initially bare Rh(111), after adsorbing 12.1 N per nm², 0.75 nm² cell; r²SCAN+rVV10 (remark: a rebuilt layer, which a real surface needn't reach; r2SCAN+rVV10's magnetism here may be an artefact); Q_Bader (mean, before modification) of surface Rh that ends up bonded to 1 added N: 0.00 e; mean QTAIM (Bader) atomic charge of surface Rh in the modified surface, 1 added N attached: 0.23 e; pre-modification average Rh–Rh back-bond distance (bonds that remain unbroken) at surface Rh sites that bind 1 added N: 2.672 Å; average length of the unbroken Rh–Rh back bonds after surface modification, for surface Rh atoms with 1 added N attached: 2.704 Å
reconstructed hydroxylated hexagonal La2O3(0001) with OH groups after adsorption of 5.0 HCl/nm², 1.20 nm² cell; r²SCAN+rVV10 (remark: a rebuilt layer, which a real surface needn't reach); ⟨q_Bader⟩ before modification, lifted surface La bonded to 1 added Cl: 2.17 e; mean Bader charge of lifted surface La bonded to 1 Cl from the added atoms, after modification: 2.21 e; mean bond length before surface treatment for the retained back bonds to oxygen of a lifted surface lanthanum atom binding 1 added Cl: 2.557 Å; avg. La–O backbond length, post-modification (intact bonds only, raised surface La with 1 added Cl attached): 2.481 Å
clean (110) surface of rutile-phase GeO2 following HF adsorption to a coverage of 3.7 molecules/nm², 1.07 nm² cell; r²SCAN+rVV10 (remark: sensitive to the slab's thickness); Q_Bader (mean, before modification) of surface O that ends up bonded to 1 added H: -1.23 e; mean QTAIM (Bader) atomic charge of surface O in the modified surface, 1 added H attached: -1.24 e; starting mean length of the surviving O–Ge back bonds at surface O to which 1 added H will be bonded: 1.787 Å; post-modification average O–Ge back-bond distance (unbroken bonds) at surface O sites with 1 added H: 1.925 Å
4H-SiC(11-20) with 7.5 Cl per nm² adsorbed onto the initially bare surface, 1.07 nm² cell; r²SCAN+rVV10; Q_Bader (mean, before modification) of surface Si that ends up bonded to 1 added Cl: 2.75 e; mean QTAIM (Bader) atomic charge of surface Si in the modified surface, 1 added Cl attached: 2.96 e; starting mean length of the surviving Si–C back bonds at surface Si to which 1 added Cl will be bonded: 1.792 Å; post-modification average Si–C back-bond distance (unbroken bonds) at surface Si sites with 1 added Cl: 1.849 Å
β-Si3N4(0001) bearing 6.0 OH and 6.0 NH per nm², following the adsorption of 2.7 HCl per nm², 1.50 nm² cell; r²SCAN+rVV10 (remark: a rebuilt layer, which a real surface needn't reach; the starting surface has a lower form); Q_Bader (mean, before modification) of surface N that ends up bonded to 1 added H: -2.42 e; mean QTAIM (Bader) atomic charge of surface N in the modified surface, 1 added H attached: -2.03 e; starting mean length of the surviving N–Si back bonds at surface N to which 1 added H will be bonded: 1.729 Å; post-modification average N–Si back-bond distance (unbroken bonds) at surface N sites with 1 added H: 1.691 Å
initially bare InP(110), after adsorbing 24.5 O per nm², 1.47 nm² cell; r²SCAN+rVV10 (remark: a rebuilt layer, which a real surface needn't reach); Q_Bader (mean, before modification) of surface P that ends up bonded to 4 added O: -0.87 e; mean QTAIM (Bader) atomic charge of surface P in the modified surface, 4 added O attached: 3.88 e